Relaxed structures from a DFT study of interstitial H in amorphous Sn-Zn oxide (Sn:Zn = 1:2)

They can include metastable forms and reference structures, such as a clean host or a free molecule. Learned potentials proposed many of the starting structures, and made any amorphous part.

A periodic cell (HO88Sn22Zn44, charge +1), relaxed in r2SCAN:
155
Lattice="12.3162 0 0 0 12.3162 0 0 0 12.3162" pbc="T T T"
Zn 6.683 9.835 0.045
Zn 8.057 6.663 0.064
O 4.547 7.69 0.121
O 1.834 1.612 0.219
O 4.811 0.942 0.484
O 10.728 2.347 0.51
Zn 3.716 2.665 0.481
O 0.165 4.673 0.531
Zn 1.169 7.479 0.6
Zn 6.683 1.667 0.772
Sn 10.993 6.106 0.806
O 2.086 9.122 0.844
O 4.939 10.309 0.798
O 5.601 3.446 0.906
O 2.59 6.04 0.942
Zn 10.717 0.445 0.99
O 9.471 7.51 1.039
O 11.383 9.835 0.955
Sn 0.848 10.67 1.417
O 8.156 2.954 1.537
Sn 9.484 9.515 1.58
O 2.612 11.645 1.823
Sn 4.289 6.725 1.91
O 7.439 9.471 1.873
O 9.352 11.653 1.972
Sn 4.672 11.866 2.015
O 0.036 0.219 2.109
Zn 10.002 3.125 2.141
O 2.454 3.162 2.065
Zn 1.311 4.86 2.087
O 0.047 7.08 2.175
Sn 1.936 1.19 2.276
O 6.158 6.06 2.295
O 6.631 0.399 2.411
Sn 6.771 4.142 2.386
O 10.324 5.051 2.418
O 3.928 1.101 3.126
O 4.541 8.312 3.161
O 1.014 9.91 3.338
Zn 3.632 3.707 3.446
O 3.572 5.662 3.469
O 10.267 9.088 3.456
Sn 6.389 9.19 3.542
Sn 8.294 12.221 3.572
O 10.926 2.733 3.756
O 5.509 3.418 3.824
O 5.198 10.826 3.799
O 7.952 4.634 3.938
Sn 12.158 8.205 3.853
Zn 5.714 1.493 3.987
O 0.748 4.707 3.984
Zn 2.925 9.035 3.994
O 1.446 0.958 4.207
Zn 11.754 1.07 4.164
Sn 11.094 4.718 4.259
O 7.49 7.732 4.292
Zn 6.716 6.025 4.467
Zn 9.342 7.633 4.504
O 7.849 10.445 4.487
O 10.024 0.123 4.639
O 1.672 7.706 4.743
O 7.572 1.367 4.82
Zn 2.161 5.796 4.765
O 11.003 6.701 4.785
Zn 1.392 11.274 4.855
Zn 10.807 10.725 5.231
Zn 3.04 1.446 5.273
Zn 8.179 3.275 5.312
O 3.11 3.415 5.374
O 2.991 10.356 5.468
O 11.893 9.219 5.614
O 4.807 0.68 5.715
O 9.914 4.225 5.847
Zn 4.856 4.056 5.877
Sn 4.847 10.976 5.901
O 12.264 12.012 5.909
O 5.902 9.142 5.968
O 5.841 5.825 6.155
Sn 7.894 9.827 6.488
Zn 9.568 0.578 6.552
O 6.581 3.307 6.574
Zn 1.548 3.629 6.607
O 9.114 8.15 6.609
Zn 6.418 1.337 6.7
O 1.818 5.68 6.718
Zn 1.529 7.735 6.711
O 9.561 10.908 6.827
O 6.741 11.516 6.798
Zn 5.295 7.512 6.931
O 2.298 1.086 7.056
O 12.113 2.717 7.066
Zn 11.025 8.37 7.092
O 8.802 2.131 7.39
Sn 0.397 0.787 7.512
O 3.436 7.62 7.585
Sn 10.231 3.602 7.723
O 4.561 4.389 8.022
Sn 6.569 4.78 8.022
O 4.459 10.846 8.027
Zn 8.394 7.069 8.05
O 8.622 5.086 8.204
O 0.289 8.157 8.164
Zn 3.246 0.012 8.328
O 10.922 0.577 8.315
Sn 2.972 5.655 8.415
O 2.184 3.674 8.469
O 6.471 6.82 8.601
O 7.577 9.594 8.566
O 6.101 1.016 8.668
Zn 10.018 11.204 8.742
Zn 3.518 9.127 8.817
O 11.302 4.811 8.888
Sn 6.488 11.301 8.885
O 1.24 11.825 8.99
Zn 3.767 2.959 9.347
Zn 0.611 9.952 9.328
O 8.395 12.189 9.283
Sn 7.836 1.894 9.383
Zn 0.596 3.944 9.518
O 6.693 3.553 9.638
O 9.585 7.444 9.626
H 10.425 7.941 9.558
O 10.97 9.837 9.64
O 9.623 2.841 9.796
O 3.451 1.149 9.908
O 1.556 5.69 9.948
Zn 9.873 5.44 10.019
O 4.063 6.235 10.04
Zn 0.629 7.368 10.018
Zn 10.908 1.376 10.185
O 2.061 8.897 10.178
O 4.836 9.081 10.225
Zn 8.61 9.079 10.296
O 0.417 2.072 10.356
Sn 5.661 7.252 10.608
Sn 1.73 0.4 10.88
O 6.404 11.371 10.896
Zn 4.771 0.102 11.085
O 3.205 11.285 11.099
O 3.822 3.725 11.177
Zn 5.769 4.071 11.338
O 10.346 0.049 11.415
O 7.787 1.645 11.45
Zn 2.88 5.44 11.435
O 7.229 8.243 11.358
Zn 8.411 12.024 11.391
O 6.616 5.743 11.534
Zn 11.077 10.531 11.451
O 11.995 7.225 11.691
Sn 3.521 9.442 11.793
O 0.592 11.355 11.801
Zn 9.146 3.156 11.916
O 9.547 5.158 11.878
O 8.9 10.154 11.937
Zn 0.218 2.862 12.266

A periodic cell (HO88Sn22Zn44, charge +1), relaxed in HSE06:
155
Lattice="12.3162 0 0 0 12.3162 0 0 0 12.3162" pbc="T T T"
Zn 8.077 6.662 0.039
Zn 6.685 9.828 0.043
O 4.534 7.69 0.137
O 1.845 1.598 0.228
O 4.822 0.921 0.494
O 10.718 2.342 0.533
Zn 3.728 2.649 0.487
O 0.149 4.664 0.561
Zn 1.174 7.471 0.62
Zn 6.691 1.662 0.779
Sn 11 6.114 0.813
O 2.071 9.133 0.823
O 4.938 10.317 0.787
O 5.608 3.429 0.907
O 2.599 6.037 0.943
Zn 10.715 0.435 0.997
O 9.488 7.522 1.01
O 11.374 9.869 0.954
Sn 0.848 10.675 1.411
O 8.148 2.974 1.538
Sn 9.483 9.516 1.567
O 2.616 11.63 1.827
Sn 4.284 6.724 1.915
O 7.444 9.465 1.877
O 9.347 11.645 1.99
Sn 4.677 11.855 2.017
O 0.054 0.221 2.105
O 2.46 3.137 2.078
Zn 9.995 3.163 2.142
Zn 1.321 4.84 2.092
O 0.037 7.095 2.183
Sn 1.956 1.171 2.274
O 6.125 6.028 2.3
O 6.638 0.383 2.424
Sn 6.755 4.129 2.39
O 10.321 5.086 2.433
O 3.932 1.075 3.118
O 4.546 8.307 3.157
O 1.003 9.907 3.324
O 10.259 9.059 3.418
Zn 3.626 3.712 3.462
O 3.55 5.667 3.461
Sn 6.392 9.19 3.531
Sn 8.294 12.207 3.583
O 10.934 2.762 3.75
O 5.505 3.401 3.817
Sn 12.144 8.217 3.846
O 5.206 10.811 3.796
O 7.93 4.628 3.931
Zn 5.716 1.477 3.982
O 0.738 4.721 3.991
Zn 2.925 9.03 4.002
Zn 11.757 1.09 4.136
O 1.454 0.952 4.194
Sn 11.095 4.735 4.258
O 7.471 7.733 4.276
Zn 6.703 6.024 4.458
Zn 9.33 7.648 4.483
O 7.845 10.442 4.493
O 10.025 0.14 4.632
O 7.582 1.355 4.82
Zn 2.142 5.817 4.761
O 11.001 6.712 4.796
O 1.65 7.723 4.753
Zn 1.398 11.275 4.839
Zn 3.039 1.436 5.281
Zn 8.175 3.284 5.31
Zn 10.814 10.761 5.268
O 3.12 3.401 5.382
O 3.008 10.366 5.459
O 11.863 9.229 5.585
O 4.808 0.661 5.708
O 9.933 4.223 5.843
Zn 4.857 4.057 5.895
Sn 4.857 10.967 5.902
O 12.28 12.02 5.91
O 5.908 9.147 5.985
O 5.852 5.823 6.163
Zn 9.556 0.594 6.544
Sn 7.888 9.832 6.489
O 6.586 3.313 6.581
Zn 1.562 3.629 6.617
O 9.091 8.159 6.601
Zn 6.41 1.343 6.69
O 1.852 5.675 6.727
Zn 1.546 7.716 6.728
O 9.537 10.926 6.822
O 6.737 11.514 6.791
Zn 5.305 7.506 6.944
Zn 11.029 8.314 7.035
O 2.29 1.078 7.061
O 12.119 2.717 7.096
O 8.816 2.149 7.401
Sn 0.397 0.788 7.508
O 3.446 7.609 7.604
Sn 10.229 3.61 7.716
O 4.573 4.398 8.03
Sn 6.574 4.78 8.023
Zn 8.39 7.067 8.047
O 4.472 10.854 8.024
O 0.273 8.149 8.148
O 8.62 5.086 8.185
Zn 3.233 0.001 8.339
O 10.932 0.576 8.308
Sn 2.989 5.648 8.423
O 2.202 3.678 8.475
O 6.472 6.807 8.614
O 7.58 9.622 8.558
O 6.125 1.029 8.654
Zn 10.018 11.21 8.728
Zn 3.524 9.125 8.83
O 11.297 4.799 8.88
Sn 6.502 11.327 8.866
O 1.23 11.84 8.996
Zn 0.6 9.955 9.317
O 8.396 12.209 9.276
Sn 7.843 1.906 9.384
Zn 3.76 2.951 9.368
Zn 0.6 3.937 9.503
H 10.41 7.974 9.537
O 6.706 3.559 9.631
O 9.588 7.456 9.613
O 10.965 9.849 9.645
O 9.621 2.839 9.8
O 3.444 1.134 9.919
O 1.569 5.689 9.934
Zn 9.895 5.456 10.018
O 4.071 6.226 10.044
Zn 0.64 7.366 10.015
Zn 10.913 1.375 10.175
O 2.049 8.904 10.168
O 4.818 9.057 10.25
Zn 8.592 9.083 10.293
O 0.421 2.075 10.381
Sn 5.651 7.243 10.626
Sn 1.731 0.402 10.887
O 6.395 11.364 10.859
Zn 4.761 0.072 11.102
O 3.187 11.271 11.101
O 3.83 3.719 11.187
Zn 5.776 4.071 11.34
O 7.219 8.235 11.349
O 10.342 0.059 11.417
O 7.778 1.646 11.442
Zn 2.883 5.431 11.433
Zn 11.076 10.549 11.447
Zn 8.412 12.03 11.371
O 6.604 5.748 11.549
O 12.013 7.197 11.698
Sn 3.516 9.441 11.8
O 0.592 11.376 11.811
Zn 9.154 3.149 11.914
O 9.565 5.167 11.876
O 8.878 10.159 11.939
Zn 0.209 2.848 12.29

A periodic cell (HO88Sn22Zn44, charge -1), relaxed in r2SCAN:
155
Lattice="12.3162 0 0 0 12.3162 0 0 0 12.3162" pbc="T T T"
Zn 0.257 2.929 0.017
Zn 6.679 9.826 0.014
O 4.609 7.722 0.096
O 1.901 1.681 0.272
O 4.841 0.979 0.489
O 10.763 2.329 0.483
Zn 3.778 2.734 0.519
Zn 1.11 7.492 0.52
Zn 6.734 1.691 0.746
O 0.194 4.674 0.714
O 2.081 9.118 0.803
O 4.952 10.312 0.828
O 5.671 3.48 0.868
O 2.583 6.113 0.858
Sn 10.989 6.056 0.945
O 9.498 7.468 0.917
O 11.453 9.819 0.92
Zn 10.76 0.433 0.978
Sn 0.882 10.672 1.435
Sn 9.519 9.432 1.482
O 8.186 2.941 1.561
O 7.464 9.526 1.818
O 9.348 11.611 1.822
O 2.636 11.652 1.842
Sn 4.264 6.755 1.861
Sn 4.687 11.894 2.009
O 0.077 0.223 2.09
Zn 10.035 3.098 2.119
O 2.509 3.184 2.104
Zn 1.438 4.926 2.172
O 0.059 7.114 2.165
Sn 1.975 1.212 2.298
O 6.642 0.415 2.395
Sn 6.822 4.164 2.377
O 6.058 6.022 2.375
O 10.261 5.027 2.508
O 3.955 1.12 3.127
O 4.51 8.314 3.142
O 3.402 5.659 3.343
O 10.229 8.998 3.373
O 0.998 9.91 3.358
Sn 8.318 12.144 3.438
Zn 3.702 3.72 3.47
Sn 6.382 9.199 3.474
O 11.058 2.717 3.666
O 5.56 3.386 3.79
O 5.187 10.833 3.771
Sn 12.103 8.206 3.876
Zn 5.774 1.476 4.015
O 7.933 4.676 3.974
Zn 2.897 9.035 3.986
Zn 11.777 1.043 4.144
O 0.764 4.711 4.051
O 1.463 0.935 4.214
O 7.468 7.734 4.21
Sn 11.119 4.669 4.296
Zn 6.644 6.06 4.441
O 7.811 10.442 4.442
O 10.062 0.085 4.464
Zn 9.315 7.615 4.556
O 7.686 1.305 4.793
Zn 2.16 5.832 4.792
O 10.986 6.662 4.778
O 1.631 7.731 4.761
Zn 1.377 11.27 4.878
Zn 3.033 1.447 5.28
Zn 8.133 3.336 5.349
Zn 10.794 10.784 5.308
O 3.104 3.408 5.367
O 2.983 10.361 5.448
O 11.764 9.211 5.624
O 4.801 0.686 5.68
O 9.975 4.028 5.826
Zn 4.807 4.056 5.908
O 5.863 9.135 5.918
Sn 4.836 10.97 5.882
O 12.26 12.027 5.935
O 5.76 5.804 6.104
Zn 9.114 0.663 6.181
O 6.512 3.242 6.545
Sn 7.836 9.804 6.467
Zn 1.531 3.645 6.613
O 9.012 8.117 6.585
O 1.853 5.664 6.707
Zn 1.477 7.736 6.718
O 9.392 11.082 6.683
Zn 6.261 1.333 6.82
O 6.682 11.536 6.79
Zn 5.322 7.511 6.939
O 2.311 1.074 7.055
O 12.142 2.732 7.139
Zn 10.946 8.449 7.22
O 8.768 2.079 7.429
Sn 0.405 0.805 7.536
O 3.439 7.634 7.561
Sn 10.168 3.616 7.799
O 8.554 5.005 7.851
O 4.571 4.403 8.03
Sn 6.57 4.767 7.985
O 4.424 10.853 8.008
O 0.265 8.021 8.129
Zn 8.52 6.957 8.152
Zn 3.251 0.032 8.367
Sn 2.981 5.695 8.405
O 11.039 0.592 8.494
O 2.23 3.694 8.471
O 6.455 6.796 8.54
O 7.447 9.558 8.49
Zn 9.975 11.372 8.546
O 6.059 0.964 8.755
Zn 3.528 9.141 8.784
O 11.348 4.819 8.868
O 10.269 9.5 8.86
Sn 6.449 11.239 8.917
O 1.335 11.939 9.082
O 8.361 12.152 9.3
Sn 7.852 1.851 9.388
Zn 3.824 3.017 9.36
H 11.077 9.404 9.424
Zn 0.63 3.949 9.478
O 6.703 3.52 9.597
O 9.643 2.81 9.776
O 3.532 1.216 9.927
O 1.558 5.748 9.925
O 9.264 7.119 9.899
Zn 0.672 7.503 9.944
O 4.078 6.291 10.016
Zn 0.779 10.235 10.011
Zn 8.721 8.984 10.144
O 2.174 8.899 10.238
O 4.875 9.135 10.179
Zn 10.984 1.414 10.271
Zn 10.673 5.901 10.284
O 0.474 2.179 10.45
Sn 5.713 7.291 10.541
Sn 1.828 0.544 10.92
O 6.45 11.378 10.951
Zn 4.838 0.148 11.083
O 3.258 11.329 11.112
O 3.857 3.777 11.193
Zn 5.818 4.118 11.303
O 7.236 8.341 11.27
O 10.404 0.018 11.412
Zn 2.897 5.486 11.386
O 6.667 5.778 11.442
Zn 11.096 10.504 11.396
Zn 8.469 11.963 11.381
O 7.857 1.637 11.453
O 11.946 7.03 11.59
Zn 9.226 3.189 11.833
Zn 8.365 6.66 11.795
Sn 3.582 9.463 11.796
O 9.091 10.074 11.818
O 0.697 11.427 11.806
O 9.754 5.085 11.889

A periodic cell (HO88Sn22Zn44, charge -1), relaxed in HSE06:
155
Lattice="12.3162 0 0 0 12.3162 0 0 0 12.3162" pbc="T T T"
Zn 0.247 2.91 0.039
Zn 6.686 9.823 0
O 4.59 7.721 0.109
O 1.928 1.679 0.284
O 4.863 0.959 0.503
O 10.755 2.313 0.508
Zn 3.796 2.721 0.527
Zn 1.109 7.49 0.534
O 0.176 4.663 0.734
Zn 6.75 1.686 0.756
O 2.067 9.131 0.787
O 4.955 10.321 0.806
O 5.684 3.465 0.869
O 2.587 6.112 0.866
Sn 10.989 6.062 0.945
O 9.515 7.484 0.896
O 11.435 9.873 0.932
Zn 10.768 0.402 0.972
Sn 0.882 10.684 1.427
Sn 9.515 9.441 1.473
O 8.176 2.943 1.582
O 7.463 9.516 1.818
Sn 4.26 6.753 1.864
O 2.644 11.637 1.857
O 9.343 11.605 1.853
Sn 4.696 11.878 2.008
O 0.094 0.241 2.105
Zn 10.031 3.127 2.119
O 2.519 3.163 2.122
Zn 1.44 4.899 2.168
O 0.04 7.132 2.163
Sn 2.003 1.195 2.298
O 6.653 0.392 2.412
Sn 6.809 4.148 2.384
O 6.033 5.991 2.365
O 10.263 5.051 2.513
O 3.966 1.094 3.115
O 4.514 8.312 3.131
O 3.402 5.667 3.344
O 10.218 8.981 3.344
O 0.986 9.911 3.344
Zn 3.7 3.731 3.487
Sn 6.385 9.199 3.462
Sn 8.321 12.131 3.459
O 11.031 2.741 3.685
O 5.559 3.37 3.782
O 5.194 10.815 3.765
Sn 12.085 8.217 3.865
Zn 5.776 1.463 4.002
O 0.749 4.717 4.047
O 7.915 4.672 3.969
Zn 2.893 9.032 3.986
Zn 11.782 1.058 4.084
O 1.476 0.936 4.204
O 7.444 7.733 4.189
Sn 11.113 4.687 4.293
Zn 6.63 6.058 4.432
O 7.808 10.434 4.444
O 10.068 0.1 4.462
Zn 9.302 7.635 4.542
O 7.689 1.292 4.801
Zn 2.135 5.845 4.776
O 10.981 6.672 4.765
O 1.61 7.742 4.755
Zn 1.385 11.274 4.86
Zn 3.036 1.439 5.287
Zn 10.806 10.818 5.337
O 3.117 3.395 5.375
Zn 8.141 3.363 5.366
O 3.001 10.369 5.437
O 11.733 9.214 5.597
O 4.803 0.666 5.669
O 9.998 4.056 5.84
Zn 4.802 4.064 5.936
O 5.865 9.141 5.931
Sn 4.845 10.962 5.881
O 12.288 12.025 5.945
O 5.764 5.806 6.109
Zn 9.129 0.679 6.179
Sn 7.83 9.809 6.468
O 6.516 3.253 6.553
Zn 1.555 3.637 6.633
O 8.978 8.121 6.569
O 1.905 5.651 6.704
Zn 1.485 7.701 6.719
O 9.372 11.094 6.674
Zn 6.271 1.337 6.787
O 6.679 11.534 6.771
Zn 5.325 7.507 6.95
O 2.31 1.08 7.062
O 12.154 2.73 7.176
Zn 10.944 8.441 7.198
O 8.786 2.101 7.427
Sn 0.414 0.803 7.539
O 3.444 7.63 7.581
Sn 10.171 3.625 7.803
O 8.546 4.999 7.844
O 4.578 4.412 8.042
Sn 6.57 4.768 7.992
O 4.44 10.869 8.008
Zn 8.508 6.953 8.149
O 0.244 7.954 8.099
Zn 3.249 0.039 8.383
Sn 2.992 5.697 8.417
O 11.05 0.573 8.477
O 2.244 3.706 8.489
O 7.429 9.584 8.476
Zn 9.978 11.357 8.54
O 6.451 6.782 8.552
O 6.088 0.984 8.722
Zn 3.533 9.147 8.799
O 10.234 9.474 8.814
O 11.335 4.806 8.885
Sn 6.465 11.274 8.885
O 1.344 11.975 9.096
O 8.366 12.173 9.28
Sn 7.861 1.864 9.38
Zn 3.819 3.02 9.389
H 11.032 9.409 9.389
Zn 0.631 3.947 9.473
O 6.72 3.527 9.594
O 9.65 2.794 9.769
O 3.539 1.212 9.949
O 1.57 5.763 9.914
O 9.254 7.113 9.896
Zn 0.674 7.526 9.937
O 4.09 6.281 10.02
Zn 0.74 10.25 10.01
Zn 8.719 8.981 10.143
O 2.171 8.92 10.235
O 4.861 9.111 10.205
Zn 11 1.386 10.254
Zn 10.667 5.904 10.299
O 0.479 2.179 10.475
Sn 5.704 7.286 10.555
Sn 1.836 0.546 10.936
O 6.442 11.375 10.901
Zn 4.831 0.119 11.105
O 3.248 11.322 11.12
O 3.866 3.783 11.211
Zn 5.826 4.122 11.31
O 7.226 8.334 11.257
O 10.397 0.013 11.412
O 7.851 1.64 11.439
Zn 2.897 5.489 11.385
Zn 11.091 10.482 11.372
Zn 8.472 11.97 11.352
O 6.656 5.788 11.456
O 11.957 6.998 11.595
Zn 9.248 3.173 11.824
Zn 8.365 6.661 11.791
Sn 3.57 9.46 11.793
O 9.05 10.083 11.832
O 0.704 11.484 11.85
O 9.755 5.082 11.905

A periodic cell (HO88Sn22Zn44, charge -1), relaxed in r2SCAN:
155
Lattice="12.3162 0 0 0 12.3162 0 0 0 12.3162" pbc="T T T"
O 4.571 7.682 0.15
O 1.856 1.648 0.245
O 10.768 2.392 0.377
O 4.825 0.974 0.495
Zn 3.727 2.717 0.492
O 0.24 4.759 0.509
Zn 6.715 1.679 0.742
Zn 1.354 7.402 0.744
Sn 10.997 6.149 0.801
O 4.98 10.305 0.811
Zn 10.771 0.481 0.896
O 5.626 3.456 0.881
O 11.413 9.8 0.873
O 2.134 9.169 0.964
O 9.437 7.498 1.062
O 2.759 5.839 1.173
Sn 0.83 10.666 1.436
O 8.191 2.965 1.485
Sn 9.515 9.496 1.509
O 7.466 9.558 1.809
O 9.382 11.664 1.846
O 2.601 11.641 1.869
Zn 10.043 3.108 2.03
Sn 4.385 6.697 1.97
Sn 4.676 11.877 1.997
O 0.031 0.241 2.087
O 2.48 3.151 2.117
Zn 1.298 4.785 2.12
O 0.039 7.167 2.11
Sn 1.955 1.192 2.289
O 6.246 6.038 2.265
O 6.66 0.417 2.408
Sn 6.82 4.118 2.371
O 10.36 5.015 2.354
O 3.935 1.093 3.137
O 4.548 8.346 3.138
Zn 3.694 3.754 3.433
O 10.26 9.101 3.421
O 0.911 9.95 3.398
Sn 6.401 9.231 3.475
Sn 8.358 12.169 3.479
O 11.016 2.714 3.613
O 3.818 5.696 3.692
O 5.561 3.35 3.775
O 5.199 10.849 3.776
O 7.969 4.621 3.946
Sn 12.082 8.21 3.91
Zn 2.897 9.05 3.937
Zn 11.727 1.003 4.041
Zn 5.775 1.443 4.008
O 0.755 4.748 3.994
O 1.412 0.954 4.213
Sn 11.077 4.674 4.218
O 7.475 7.742 4.154
Zn 6.734 6.045 4.434
O 7.827 10.466 4.458
O 10.103 0.024 4.556
Zn 9.322 7.719 4.588
Zn 2.21 5.842 4.733
O 10.933 6.643 4.662
O 1.635 7.733 4.696
O 7.713 1.297 4.817
Zn 1.416 11.314 4.867
Zn 3.036 1.466 5.255
O 3.091 3.419 5.337
Zn 8.124 3.296 5.351
O 2.994 10.349 5.425
Zn 10.873 10.679 5.463
O 4.799 0.676 5.678
Zn 4.8 4.13 5.831
O 9.957 4.066 5.793
O 11.719 9.004 5.818
O 5.878 9.153 5.941
Sn 4.836 10.966 5.888
O 0.007 11.906 6.022
O 5.857 5.824 6.121
Zn 9.223 0.646 6.276
O 6.469 3.253 6.523
Zn 1.505 3.7 6.532
O 8.97 8.194 6.519
Sn 7.849 9.852 6.486
O 1.797 5.733 6.67
Zn 1.393 7.785 6.673
Zn 6.252 1.353 6.807
O 9.451 11.051 6.801
O 6.694 11.553 6.798
Zn 5.303 7.512 6.914
O 2.318 1.058 7.021
O 12.136 2.775 7.05
O 8.72 2.125 7.398
Sn 0.4 0.86 7.503
O 3.45 7.643 7.555
Zn 10.925 8.46 7.722
Sn 10.132 3.641 7.763
O 8.503 5.017 7.876
O 4.519 4.43 7.993
Sn 6.515 4.762 7.976
Zn 8.378 6.976 7.958
O 4.44 10.855 8.024
Zn 3.247 0.042 8.346
O 0.48 8.233 8.287
O 10.97 0.727 8.373
O 2.181 3.682 8.387
Sn 2.939 5.709 8.379
O 7.53 9.604 8.541
O 6.439 6.796 8.578
O 6.036 0.982 8.744
Zn 10.021 11.4 8.663
Zn 3.551 9.116 8.815
O 11.267 4.835 8.858
Sn 6.472 11.27 8.91
O 1.286 11.917 9.013
O 9.746 7.586 9.143
Zn 0.697 10.037 9.226
O 8.357 12.203 9.281
Sn 7.81 1.887 9.386
Zn 3.69 3.019 9.378
Zn 0.576 3.959 9.404
O 11.044 10.018 9.448
O 6.644 3.542 9.605
O 9.588 2.846 9.764
O 1.512 5.689 9.847
O 3.464 1.189 9.929
O 4.033 6.292 10.021
Zn 10.942 1.45 10.216
Zn 10.503 6.067 10.152
Zn 0.813 7.483 10.2
Zn 8.821 8.938 10.18
O 2.14 9.082 10.2
O 4.868 9.111 10.252
O 0.465 2.134 10.371
Sn 5.676 7.26 10.578
Sn 1.754 0.427 10.909
O 6.425 11.379 10.929
Zn 4.803 0.146 11.083
O 3.765 3.805 11.197
O 3.236 11.35 11.22
Zn 5.729 4.092 11.31
O 7.315 8.222 11.25
Zn 11.11 10.528 11.348
O 10.363 0.051 11.364
O 7.812 1.65 11.438
O 11.617 7.121 11.414
Zn 8.442 11.992 11.363
Zn 2.827 5.568 11.458
O 6.587 5.745 11.523
H 1.985 7.196 11.609
Zn 9.189 3.287 11.777
O 9.591 5.235 11.797
Sn 3.525 9.452 11.83
O 9.001 10.092 11.824
O 0.589 11.404 11.83
Zn 0.277 2.954 12.216
Zn 8.108 6.622 12.279
Zn 6.712 9.799 12.272

A periodic cell (HO88Sn22Zn44, charge -1), relaxed in HSE06:
155
Lattice="12.3162 0 0 0 12.3162 0 0 0 12.3162" pbc="T T T"
O 4.562 7.676 0.168
O 1.868 1.631 0.255
O 10.757 2.389 0.399
O 4.835 0.953 0.506
Zn 3.735 2.701 0.5
O 0.226 4.752 0.527
Zn 6.72 1.677 0.746
Zn 1.355 7.396 0.744
Sn 11.002 6.157 0.806
O 4.975 10.309 0.798
Zn 10.765 0.473 0.901
O 5.629 3.442 0.885
O 11.401 9.835 0.874
O 9.454 7.513 1.036
O 2.119 9.176 0.95
O 2.761 5.842 1.184
Sn 0.827 10.668 1.431
O 8.177 2.977 1.494
Sn 9.513 9.5 1.498
O 7.468 9.551 1.805
O 2.602 11.626 1.874
O 9.371 11.658 1.86
Zn 10.029 3.144 2.032
Sn 4.377 6.696 1.979
Sn 4.676 11.863 1.996
O 0.045 0.243 2.08
O 2.479 3.127 2.128
Zn 1.304 4.77 2.12
O 0.028 7.183 2.109
Sn 1.97 1.171 2.288
O 6.214 6.009 2.274
O 6.664 0.4 2.418
Sn 6.801 4.106 2.379
O 10.358 5.043 2.362
O 3.935 1.067 3.127
O 4.554 8.341 3.137
Zn 3.683 3.756 3.447
O 10.253 9.089 3.392
O 0.895 9.947 3.387
Sn 6.405 9.233 3.459
Sn 8.355 12.157 3.484
O 11.009 2.74 3.612
O 3.797 5.7 3.691
O 5.552 3.334 3.769
O 5.204 10.834 3.77
O 7.948 4.615 3.94
Sn 12.067 8.218 3.907
Zn 11.722 1.024 4.006
Zn 5.772 1.429 3.996
O 0.745 4.757 3.994
Zn 2.901 9.042 3.954
O 7.461 7.749 4.142
O 1.414 0.942 4.201
Sn 11.078 4.691 4.214
Zn 6.727 6.05 4.425
O 10.104 0.035 4.542
O 7.82 10.465 4.457
Zn 9.318 7.743 4.585
Zn 2.189 5.854 4.733
O 10.931 6.65 4.653
O 1.614 7.745 4.707
O 7.72 1.288 4.812
Zn 1.41 11.304 4.857
Zn 3.031 1.456 5.258
O 3.1 3.405 5.344
Zn 8.13 3.311 5.356
O 3.01 10.36 5.42
Zn 10.869 10.703 5.467
O 4.798 0.659 5.669
Zn 4.802 4.132 5.845
O 9.98 4.072 5.794
O 11.676 9.01 5.795
Sn 4.845 10.961 5.887
O 5.879 9.162 5.96
O 0.019 11.899 6.036
O 5.866 5.826 6.125
Zn 9.2 0.654 6.254
O 6.477 3.261 6.528
Zn 1.525 3.692 6.549
O 8.938 8.202 6.512
Sn 7.84 9.859 6.484
O 1.828 5.726 6.682
Zn 1.417 7.76 6.69
Zn 6.241 1.363 6.793
O 9.431 11.063 6.79
O 6.691 11.555 6.786
Zn 5.315 7.507 6.928
O 2.311 1.055 7.026
O 12.149 2.771 7.077
O 8.741 2.137 7.401
Sn 0.403 0.855 7.5
O 3.462 7.631 7.578
Zn 10.93 8.462 7.715
Sn 10.131 3.647 7.758
O 8.501 5.01 7.859
O 4.531 4.437 7.992
Sn 6.519 4.765 7.975
Zn 8.386 6.968 7.952
O 4.456 10.865 8.023
O 0.481 8.248 8.274
Zn 3.237 0.035 8.355
O 10.992 0.722 8.38
O 2.201 3.684 8.4
Sn 2.961 5.7 8.387
O 7.53 9.636 8.532
O 6.447 6.783 8.591
Zn 10.02 11.411 8.645
O 6.058 1 8.724
Zn 3.561 9.117 8.829
O 11.259 4.823 8.859
Sn 6.486 11.302 8.886
O 1.285 11.931 9.022
O 9.746 7.587 9.138
Zn 0.69 10.046 9.227
O 8.358 12.226 9.272
Sn 7.816 1.901 9.382
Zn 3.684 3.008 9.405
Zn 0.581 3.957 9.389
O 11.038 10.03 9.448
O 6.658 3.551 9.598
O 9.588 2.845 9.761
O 1.53 5.69 9.829
O 3.463 1.171 9.943
O 4.054 6.272 10.022
Zn 10.952 1.451 10.21
Zn 10.512 6.074 10.156
Zn 0.83 7.479 10.191
Zn 8.801 8.946 10.162
O 2.136 9.091 10.197
O 4.852 9.083 10.281
O 0.474 2.137 10.395
Sn 5.672 7.25 10.594
Sn 1.755 0.425 10.918
O 6.416 11.372 10.891
Zn 4.791 0.109 11.106
O 3.773 3.799 11.209
O 7.309 8.213 11.237
O 3.218 11.334 11.23
Zn 5.734 4.095 11.315
Zn 11.099 10.546 11.345
Zn 8.44 11.999 11.341
O 10.357 0.063 11.366
O 7.801 1.653 11.426
O 11.644 7.102 11.422
Zn 2.836 5.569 11.459
O 6.581 5.75 11.539
H 2.022 7.211 11.605
Zn 9.201 3.284 11.771
O 9.602 5.24 11.805
Sn 3.513 9.44 11.834
O 8.983 10.098 11.823
O 0.587 11.418 11.837
Zn 0.268 2.94 12.238
Zn 8.123 6.624 12.261
Zn 6.711 9.794 12.259
